formula & symmetry & case & method & result \\
\hline
CaPtSi(010) & P2$_1$/c & d$_{slab}$ = 11.5 Å & DFT-r2SCAN & N(E) within ~0.2 eV of E$_F$ 0.345 states/eV per atom \\
TiPdZn$_2$(110) & F$\bar{4}$3m & d$_{slab}$ = 6.5 Å & rMS-RPBEl & N(E) within ~0.2 eV of E$_F$ 0.822 states/eV per atom \\
Ba$_2$RhPdGa(100) & P4/nmm & d$_{slab}$ = 8.9 Å & r²SCAN+SOC & N(E) within ~0.2 eV of E$_F$ 0.533 states/eV per atom \\
FeCo2Ga & Fm-3m & - & DFT-PBEsol & N(E) within ~0.2 eV of E$_F$ 0.288 states/eV per atom; average v$_F$ 5.896 10⁵ m/s; spin polarization around the Fermi energy 51.62 %; largest on-site spin moment 2.764 μ_B \\